Calculated properties

crystal & space group & theory & real part ε$_{1}$ of the complex permittivity for 633 nm light & imaginary permittivity ε″ at 633 nm \\
\hline
PdSnSe$_{2}$ & Pmn2$_{1}$ & r²SCAN & 7.4 & 19 \\
LaCuAsP & I4/mmm & r²SCAN & 4.2 & 11 \\
A15 V$_{3}$Ge & Pm$\bar{3}$n & r²SCAN & 1.3 & 32 \\
Mg & I4/mmm & r²SCAN & -30 & 7.4 \\
Ca$_{2}$ScNi$_{7}$P$_{3}$ & I$\bar{4}$m2 & r²SCAN & -3.4 & 15 \\
Y$_{2}$Pt$_{8}$P & Amm2 & r²SCAN & -6.3 & 24 \\
ThPtIn & P$\bar{6}$2m & r²SCAN & 4.4 & 26 \\
CrHfN2 & I41/amd & r²SCAN & -1.5 & 3.3 \\
Ni$_{2}$InGe & P2$_{1}$/m & r²SCAN & -6.1 & 15 \\
TiRuP & P$\bar{6}$2m & r²SCAN & 10 & 27 \\
NiTiTe$_{2}$ & Cmce & r²SCAN+rVV10 & 7.9 & 14 \\
V$_{6}$SnAs & Pm$\bar{3}$ & r²SCAN & -3.5 & 33 \\
SrZrTaIr$_{2}$ & I$\bar{4}$m2 & r²SCAN & 3.2 & 13 \\
Pd4CuAu3 & I4/mmm & r²SCAN & -8.4 & 16 \\
Sr$_{4}$Mn$_{3}$Ge$_{3}$O$_{15}$ & P6$_{3}$/m & r²SCAN+U & 3.7 & 0.80 \\
TaNb2C3 & C2/m & r²SCAN & -4.7 & 9.6 \\
Sr2CaPt7Al2 & R-3m & r²SCAN & -4.5 & 17 \\
LaNi$_{5}$Ge$_{2}$ & Immm & r²SCAN & -5.7 & 17 \\
Ni$_{5}$Zn$_{2}$AlB$_{2}$ & P4/mbm & r²SCAN & -5.1 & 13 \\
Co$_{3}$Al$_{4}$ & R$\bar{3}$m & r²SCAN & -4.5 & 15 \\
Ca$_{4}$MgPd$_{3}$ & I4/mcm & r²SCAN & -8.0 & 9.3 \\
SrLa2Mg3 & P4/mmm & r²SCAN & -5.6 & 15 \\
LaIn$_{2}$Sn & P4/mmm & r²SCAN & -17 & 21 \\
BaCa$_{2}$Ga$_{4}$ & Immm & r²SCAN & 0.45 & 15 \\